At the PBEsol level, In2Ba3O4S2 [I4/mmm] shows a lowest optical phonon at the zone centre (negative if imaginary) of 44.99 cm⁻¹.
At the PBEsol level, CoSrSeO6 [P312] shows a lowest optical phonon at the zone centre (negative if imaginary) of 123.4 cm⁻¹.
At the PBEsol level, NbBi2NaO6 [P21/c] shows a lowest optical phonon at the zone centre (negative if imaginary) of 29.16 cm⁻¹.
At the PET-OMAD-S (machine-learned potential) level, AlIr2Mo [P4/mmm] shows a lowest optical phonon at the zone centre (negative if imaginary) of 110.1 cm⁻¹.
According to PET-MAD-S 1.6 (machine-learned potential), AlZn7 [I4/mmm] has a lowest optical phonon at the zone centre (negative if imaginary) of 67.55 cm⁻¹.
At the SevenNet-0 (machine-learned potential) level, CoIr2Mo [I4/mmm] shows a lowest optical phonon at the zone centre (negative if imaginary) of 105.9 cm⁻¹.
At the PET-OMat-S (machine-learned potential) level, Cd3PbSe2Te2 [Amm2] shows a lowest optical phonon at the zone centre (negative if imaginary) of 24.40 cm⁻¹.
According to PBEsol, AlGaS3 [Pnma] has a lowest optical phonon at the zone centre (negative if imaginary) of 35.44 cm⁻¹.
According to PET-MAD-S 1.6 (machine-learned potential), Sc5GeTe5 [C2/m] has a lowest optical phonon at the zone centre (negative if imaginary) of 49.03 cm⁻¹.
At the EAM (force field) level, Mo5Ta [P-3m1] shows a lowest optical phonon at the zone centre (negative if imaginary) of 141.8 cm⁻¹.
According to PET-MAD-S 1.6 (machine-learned potential), Mo2NbTi [Fm-3m] has a lowest optical phonon at the zone centre (negative if imaginary) of 151.6 cm⁻¹.
At the MACE-MPA-0 (machine-learned potential) level, ThNa2K2O4 [C2/m] shows a lowest optical phonon at the zone centre (negative if imaginary) of 91.12 cm⁻¹.